1. LaAcCl4F2 (space group No. 187): r2SCAN+rVV10 mass density 4.57 g/cm³, energy relative to competing phases 54 meV per atom, cohesive energy per atom 5.31 eV per atom
2. Li2N (space group No. 225): r2SCAN meta-GGA mass density 1.66 g/cm³, energy relative to competing phases 287 meV per atom, cohesive energy per atom 2.79 eV per atom, DOS(EF) 0.40 per eV per atom
3. tolbachite (copper dichloride) (space group No. 12): r2SCAN+rVV10 mass density 3.51 g/cm³, energy relative to competing phases -157 meV per atom, cohesive energy per atom 3.06 eV per atom; vs measured: density = 3.4 g/cm³ (tolbachite), cohesive energy = 2.85 eV per atom (heats of formation)
4. PtHg2 (space group P4/mmm): r2SCAN meta-GGA mass density 14.78 g/cm³, energy relative to competing phases 19 meV per atom, cohesive energy per atom 2.31 eV per atom, DOS(EF) 0.30 per eV per atom; vs measured: density = 15.6 g/cm³ (PtHg2 type, tetragonal, calculated from lattice parameters)
5. β-sodium aluminum dioxide: r2SCAN meta-GGA mass density 2.77 g/cm³, energy relative to competing phases -107 meV per atom, cohesive energy per atom 5.40 eV per atom; vs measured: density = 2.693 g/cm³ (β)
6. BaRh2C (space group No. 123): r2SCAN meta-GGA mass density 7.25 g/cm³, energy relative to competing phases -26 meV per atom, cohesive energy per atom 5.30 eV per atom, DOS(EF) 0.31 per eV per atom
7. LiCaCd (space group No. 74): r2SCAN meta-GGA mass density 3.51 g/cm³, energy relative to competing phases 3 meV per atom, cohesive energy per atom 1.83 eV per atom, DOS(EF) 0.59 per eV per atom
8. Hf7Sn3B8 (space group No. 187): r2SCAN meta-GGA mass density 11.35 g/cm³, energy relative to competing phases 12 meV per atom, cohesive energy per atom 6.61 eV per atom, DOS(EF) 0.16 per eV per atom
9. PbCu2O2 (space group C2/c): r2SCAN meta-GGA mass density 8.09 g/cm³, energy relative to competing phases 13 meV per atom, cohesive energy per atom 4.03 eV per atom
10. NaTaN2 (space group No. 166): r2SCAN meta-GGA mass density 8.10 g/cm³, energy relative to competing phases -166 meV per atom, cohesive energy per atom 5.77 eV per atom
11. LaTcGe (space group P4/nmm): r2SCAN meta-GGA mass density 7.55 g/cm³, energy relative to competing phases 124 meV per atom, cohesive energy per atom 5.24 eV per atom, DOS(EF) 0.47 per eV per atom
12. Cu2ZnSnS4 (space group I-4): r2SCAN+rVV10 mass density 4.66 g/cm³, energy relative to competing phases 4 meV per atom, cohesive energy per atom 3.79 eV per atom; vs measured: density = 4.49 g/cm³ (tetragonal, directly measured density)